Simulation summary

tetragonal CuAl₂ (I4/mcm, #140), substitutional Ti-Ti pair on Al sites, θ phase structure, 96-site supercell, 5.04 Å apart, on lattice sites 4.74 Å apart, sharing 1 host neighbour
functional: PBEsol on rescaled r²SCAN geometries
remark: not checked against measurements; may not be converged with the k-mesh
binding energy (positive for attraction): 0.005 eV